B4N3P (Pmm2)
functional: PBE+D3(BJ)
mean electron mass: 0.32 m_e

Sn₂Ge₂Se₅S₃, 2D sheet, strained +2.4% along both in-plane axes
functional: GLLB-SC
mean electron mass: 0.39 m_e

Pb₂Zn₂SeTe₃ (R3m)
functional: GGA-PBEsol
mean electron mass: 0.44 m_e

lead bromide, 2D sheet
functional: PW91
mean electron mass: 0.36 m_e